{"formula": "antipolar o-Hf0.75Zr0.25O2 (Pbca) with 12.5% Y cation substitution compensated by 3.12% vacancies on the O sublattice", "case": "stress-free, one quasi-random Hf21Zr7Y4O62 cell", "xc": "LDA", "shortest axis of the pseudocubic unit cell [angstrom]": 5.008, "intermediate pseudocubic lattice parameter [angstrom]": 5.067, "max(apc, bpc, cpc) [angstrom]": 5.198}
{"formula": "gas-phase dissociation PMe2(NiPr2) → PMe2 + NiPr2", "xc": "PBE0-D3(BJ)//ωB97X-D3(BJ)", "remark": "not checked against measurements", "dissociation energy at 0 K [eV]": 2.77}
{"formula": "(100)-oriented δ-ZnCl2 surface", "case": "ligand transfer Cl* + Sn(acac)2 → acac* + SnCl(acac), which hands acac to a top Zn atom (originally bonded to 4 Cl), 1.82 nm² cell", "xc": "ωB97M-V//r²SCAN+rVV10", "remark": "r2SCAN+rVV10 missed its lab check on barriers; a lower path may exist; includes a rearrangement after desorption; no saddle was found", "overall barrier including desorption (largest rise from any state to a later one) [eV]": 1.10}
{"formula": "molybdenum mononitride", "sg": "Pnma", "case": "carbon in an interstitial position, another low site, C takes a site of N and pushes that atom out, C next to 6 Mo, host N displaced off the lattice sites, 0.07 Å from the nearest ideal N site", "xc": "r²SCAN", "remark": "rough, from a coarse k-mesh", "V_rel [Å3]": 11.0}
{"formula": "non-crystalline In–Ga–Zn oxide with [In]:[Ga]:[Zn] = 4:1:1", "case": "O atom (bonded to 2 In and 1 Zn; 2.66 Å from the defect) at an O vacancy holding one H (charge -1; as H on metal; the missing O was bonded to 3 In; nearest metals In at 2.0 Å, In at 2.1 Å, In at 2.3 Å, In at 3.1 Å and In at 3.3 Å)", "xc": "HSE06 on r²SCAN geometries", "remark": "such values missed their lab check; a learned potential made the glass; metals trap two of the electrons, and in HSE06 such forms are almost never as stable as charge +1; includes a lasting rearrangement of the glass", "¹⁷O C_Q [MHz]": 6.46}
{"formula": "baddeleyite (zirconia)", "case": "germanium on the zirconium site neighboring fluorine on the oxygen site, charge 0, spin 1/2, on the O site with 3 Zr at a mean 2.09 Å, about C1 symmetry, nucleus: Ge with 4 O at 1.83 to 2.23 Å, part of the defect and with the most spin", "xc": "r²SCAN on HSE06 geometries", "remark": "this charge is never the stable one; the isotropic part lacks core polarization", "⁷³Ge Fermi contact hyperfine interaction [MHz]": -1079, "⁷³Ge dipolar hyperfine constant T (A∥ = a_iso + 2T) [MHz]": -13.8}
{"formula": "a 3-atom Ni cluster on bare cubic TaN(100), distorted", "case": "lowest form found, unreacted with the surface", "xc": "r²SCAN+rVV10", "remark": "this method missed its lab check; the slab's magnetism may be an artefact; a soft, vacancy-free slab, unlike the real crystal", "island binding energy per atom with respect to well-separated adatoms (> 0 if bound) [eV]": 0.44, "reaction energy for cluster(N) → cluster(N−1) + isolated adatom, all adsorbed [eV]": 0.57}
{"formula": "monoclinic hafnium oxide", "sg": "P21/c", "case": "hydrogen in an interstitial position neighboring sulfur on the oxygen site, on the O site with 3 Hf neighbours at a mean 2.08 Å, net spin 0 μB at charge +3 and 1 μB at charge +2", "xc": "HISS", "remark": "it has rearranged away from the named sites; a lower electronic state was found; one charge is never the lowest (negative U); such values missed their lab check", "Eem^vert (e⁻ capture, initial q = +3) [eV]": 1.18, "vertical optical transition energy for electron ionization at q = +2 [eV]": 6.40}